Li2SrSiTe4 (I-42m, #121) by DFT (r2SCAN) => E_form -1.01 eV/atom
beta-As2Te3 by hybrid DFT (HSE06) => calculated VBM–CBM gap 0.52 eV [experiment: As2Te3 (C2/m): band gap = 1.0 eV (298 K)]
K2PtCl6-type Cs2TcCl6 by r2SCAN+rVV10 => calculated density 3.65 g cm⁻³, energy relative to competing phases -177 meV atom⁻¹, atomization energy per atom 3.58 eV/atom
AgCd2GaSe2S2 (Cm, #8) by r2SCAN+rVV10 => shear modulus of elasticity 15 GPa, Young's modulus (Y) 42 GPa
FeTa3S6 (P6322, #182) by r2SCAN+rVV10 => cell volume per atom 17.4 A^3/atom
Cs3Ag3P2 (R-3m, #166) by r2SCAN+rVV10 => calculated density 5.30 g cm⁻³, energy relative to competing phases -41 meV atom⁻¹, atomization energy per atom 2.78 eV/atom
CrTiVSe4 (Cm, #8) by hybrid DFT (HSE06) => calculated VBM–CBM gap 1.18 eV
Mg3HgTe4 (I-42m, #121), temperature: 900, bands: hse06, carriers: holes, doping: 19 by phonons at Γ and the response to a field (r2SCAN+rVV10) => static dielectric constant ε_s (AMSET input) 9.7, effective polar optical phonon energy 17 meV
Cs2Cu2ZrS4 (C222, #21) by r2SCAN+rVV10 => aa component of the lattice thermal conductivity tensor at 300 K (BTE with r2SCAN force constants) 1.61 W/(m·K), lattice thermal conductivity along the b axis at 300 K (BTE, r2SCAN) 1.10 W/(m·K), lattice thermal conductivity along [001] at 300 K obtained by solving the BTE with r2SCAN force constants 1.58 W/(m·K), phonon mean free path at 50% cumulative lattice thermal conductivity at 300 K (BTE, r2SCAN) 17.2 nm, average LTC at 300 K excluding isotope scattering, from r2SCAN Boltzmann transport calculations 1.44 W/(m·K), four-phonon contribution to the total scattering rate of heat-carrying phonons at 300 K (BTE, r2SCAN) 12.1 %
K2SnO2 (P-1, #2) by r2SCAN+rVV10 => calculated VBM–CBM gap 1.71 eV
Ni3RhSi4 (Pmn21), (210) surface, no spin by DFT (r2SCAN) => surface energy γ 1.68 J/m^2
CdCo2O4 (Fd-3m, #227) by hybrid DFT (HSE06) => calculated VBM–CBM gap 3.74 eV